DFT results

C8H5ClN4 [P-1]
functional: r²SCAN+rVV10 shifted to the HSE06 gap
RI (long-wavelength limit): 1.84
high-frequency dielectric constant: 3.38
optical constant n at 589 nm: 1.90
long-wavelength birefringence: 0.573
Δn(589 nm): 0.656
Abbe number: 18